Simulation summary

Task: estimate the rev-vdW-DF2 result for an ordered monolayer of the carboxylic acid C9H18O2 (R-COOH → RCOO* + H*, R = octyl, H* on a surface anion) on bare rutile TiO2(110) (2.61 molecules per nm², 1 per cell) (remark: this kind of calculation missed its lab check; sensitive to the slab's thickness).
Answer: monolayer thickness (from the uncoated surface's top atom to the molecules', not counting H) 6.6 Å

Task: estimate the rev-vdW-DF2 result for an ordered monolayer of the phosphonic acid C12H27O3P (R-PO(OH)2 → RPO3H* + ½ H2, R = dodecyl) on bare CoSi2(111), ending in a Si-Co-Si trilayer (4.1 molecules per nm², 2 per cell) (remark: this kind of calculation missed its lab check; a proton has passed between the heads, so the equation gives their average form; includes a rearrangement of the surface).
Answer: monolayer thickness (from the uncoated surface's top atom to the molecules', not counting H) 13.8 Å

Q: What does rev-vdW-DF2 give for an ordered monolayer of the amine C4H11N (R-NH2 → RNH2*, R = butyl) on Re(0001) (clean surface) (4.36 molecules per nm², 2 per cell) (remark: this kind of calculation missed its lab check)?
A: The monolayer thickness (from the uncoated surface's top atom to the molecules', not counting H) is 7.0 Å.

Task: estimate the rev-vdW-DF2 result for an ordered monolayer of the phosphonic acid C4H11O3P (R-PO(OH)2 → RPO3H* + H*, R = butyl, H* on a surface anion) on bare rutile GeO2(110) (2.8 molecules per nm², 1 per cell) (remark: this kind of calculation missed its lab check; sensitive to the slab's thickness).
Answer: monolayer thickness (from the uncoated surface's top atom to the molecules', not counting H) 4.1 Å

Q: What does rev-vdW-DF2 give for an ordered monolayer of the thiol C7H8S (R-SH → RS* + ½ H2, R = benzyl) on bare Pt(111) (4.28 molecules per nm², 2 per cell) (remark: this kind of calculation missed its lab check)?
A: The monolayer thickness (from the uncoated surface's top atom to the molecules', not counting H) is 6.5 Å.

Task: estimate the rev-vdW-DF2 result for an ordered monolayer of the sulfonic acid C10H5F17O3S (R-SO3H → RSO3* + H*, R = 1H,1H,2H,2H-perfluorodecyl, H* on a surface anion) on adsorbate-free β-phase Ga2O3(010) (2.91 molecules per nm², 2 per cell) (remark: this kind of calculation missed its lab check).
Answer: monolayer thickness (from the uncoated surface's top atom to the molecules', not counting H) 13.0 Å

Task: estimate the rev-vdW-DF2 result for an ordered monolayer of the phosphonic acid C12H27O3P (R-PO(OH)2 → RPO3H* + ½ H2, R = dodecyl) on pristine TiC(100) (3.57 molecules per nm², 1 per cell) (remark: this kind of calculation missed its lab check).
Answer: monolayer thickness (from the uncoated surface's top atom to the molecules', not counting H) 12.7 Å

Q: What does rev-vdW-DF2 give for an ordered monolayer of the carboxylic acid C5H10O2 (R-COOH → RCOO* + ½ H2, R = butyl) on Al(111) (clean surface) (4.84 molecules per nm², 1 per cell) (remark: this kind of calculation missed its lab check)?
A: The monolayer thickness (from the uncoated surface's top atom to the molecules', not counting H) is 7.0 Å.

Q: What does rev-vdW-DF2 give for an ordered monolayer of the amine C18H39N (R-NH2 → RNH2*, R = octadecyl) on bare WC(0001), ending in W (3.9 molecules per nm², 2 per cell) (remark: this kind of calculation missed its lab check)?
A: The monolayer thickness (from the uncoated surface's top atom to the molecules', not counting H) is 17.4 Å.

Task: estimate the rev-vdW-DF2 result for an ordered monolayer of the alcohol C12H26O (R-OH → RO* + ½ H2, R = dodecyl) on Ag(111) (clean surface) (4.63 molecules per nm², 1 per cell) (remark: this kind of calculation missed its lab check).
Answer: monolayer thickness (from the uncoated surface's top atom to the molecules', not counting H) 13.8 Å

Q: What does rev-vdW-DF2 give for an ordered monolayer of the phosphonic acid C12H24F3O3P (R-PO(OH)2 → RPO3H* + ½ H2, R = 12,12,12-trifluorododecyl) on Rh(111) (clean surface) (4.02 molecules per nm², 1 per cell) (remark: this kind of calculation missed its lab check)?
A: The monolayer thickness (from the uncoated surface's top atom to the molecules', not counting H) is 15.2 Å.

Q: What does rev-vdW-DF2 give for an ordered monolayer of the phosphonic acid C10H6F17O3P (R-PO(OH)2 → RPO3H* + ½ H2, R = 1H,1H,2H,2H-perfluorodecyl) on Ru(0001) (clean surface) (3.17 molecules per nm², 2 per cell) (remark: this kind of calculation missed its lab check)?
A: The monolayer thickness (from the uncoated surface's top atom to the molecules', not counting H) is 14.7 Å.